Compound & System & Functional & Remark & Thermochemical threshold energy at 0 K [eV] \\
\hline
the gas-phase dissociative ionization e⁻ + TiCl3(NCO) → TiCl2(NCO)⁺ + Cl + 2 e⁻ & - & ωB97M-V//ωB97X-D3(BJ) & not checked against measurements & 12.56 \\
the gas-phase dissociative ionization e⁻ + Ru(dmbd)(CO) → Ru(CO) + dmbd⁺ + 2 e⁻ & dmbd: 2,3-dimethylbutadiene & ωB97M-V//ωB97X-D3(BJ) & not checked against measurements & 10.90 \\
gas-phase dissociative electron attachment e⁻ + WF5(NHtBu) → WF5 + NHtBu⁻ & - & r2SCAN-D4//ωB97X-D3(BJ) & not checked against measurements & 2.79 \\
gas-phase dissociative ionization e⁻ + Mg(iPr)Cl → Mg(iPr) + Cl⁺ + 2 e⁻ & - & ωB97M-V//ωB97X-D3(BJ) & not checked against measurements & 17.87 \\
dissociative electron ionisation of an isolated TaF$_3$(OH) molecule giving neutral TaF$_2$(OH), F⁺ and 2 outgoing electrons & - & ωB97M-V//ωB97X-D3(BJ) & not checked against measurements & 23.09 \\
gas-phase dissociative electron attachment e⁻ + BMe2(OiPr) → BMe(OiPr) + CH3⁻ & - & B2GP-PLYP-D3(BJ)//ωB97X-D3(BJ) & not checked against measurements & 4.30 \\
dissociative electron ionisation of an isolated MoCl(NH$_2$) molecule giving neutral Mo(NH$_2$), Cl⁺ and 2 outgoing electrons & - & PBE0-D3(BJ)//ωB97X-D3(BJ) & not checked against measurements; a structure keeps a stray imaginary mode & 17.39 \\
gas-phase dissociative ionization e⁻ + SiH2(OiPr) → SiH2⁺ + OiPr + 2 e⁻ & - & B2GP-PLYP-D3(BJ)//ωB97X-D3(BJ) & not checked against measurements & 12.79 \\